[DFT-r2SCAN] FeRuP2 [C2]: vt (polycrystal) = 3.001 km s⁻¹, Debye temperature ΘD from the average sound velocity = 432.1 K
[HISS] Mg2Cd2Se3Te [R3m]: computed largest eigenvalue gap in the neighborhood of the Fermi level = 1.702 eV, computed energy gap between occupied and unoccupied states = 1.702 eV
[PET-OMat-S (machine-learned potential)] Ti6Pt7Al16 [Fm-3m], gallium on the aluminum site (13-fold site), 1 in every 16 substituted: energy of substitution = 0.6 eV
[DFT-HSE06] CaRhAl11 [P-1], neutral vacancy on the aluminum sublattice (next to 8 Al and 2 Rh), relative to the pure elements, supercell of 26 atoms (remark: doubtful: it includes the strain energy of another functional's geometry): formation energy = 0.3 eV
[r2SCAN+SOC] Rh2Au3Zn4 [P-3m1] (remark: doubtful: it includes the strain energy of another functional's geometry): ΔHf = -0.3 eV per atom
[optPBE-vdW] CrMnAs [P4/nmm], vanadium on the manganese site, 1 in every 8 substituted: density of electronic states g(E) within roughly 0.4 eV on either side of the Fermi level = 0.924 states/eV per atom, near-EF spin polarization = -1.69 %, total spin moment per cell = 1.613 μB, maximum atom-resolved spin moment = 2.684 μB
[DFT-PBEsol] NiAuSn4 [P21/c], (001) surface, 13.2 Å film: workfunction = 4.3 eV
[r2SCAN+rVV10] MgSc5Cu3Ni3 [Imm2] (remark: doubtful: it includes the strain energy of another functional's geometry): ΔHf = -0.3 eV per atom